First-principles data

[r2SCAN] rhombohedral Sm2SeF4 (R-3m, #166): density = 7.10 g/cm³, energy above competing phases = -6 meV/atom
[VASP (RPBE)] Pt/Rh(111) under −2% strain at 250 °C and 10000 Pa (remark: counted from water less hydrogen): energy of adsorbed O = 2.11 eV